compound & space group & system & functional & remark & result \\
\hline
Pb$_{2}$IrLiO$_{6}$ & R3, no. 146 & Pt substitutional on Li (PtLi), 1 in every 4 substituted & DFT (PBEsol) & - & mean density of states in a window of roughly ±0.4 eV centred on E$_{F}$ 0.429 states/eV per atom \\
CuHf$_{2}$As$_{4}$ & P-4m2, no. 115 & Zn substitutional on Cu (ZnCu), 1 in every 4 substituted & HSE06 hybrid DFT & doubtful & substitution energy 0.2 eV \\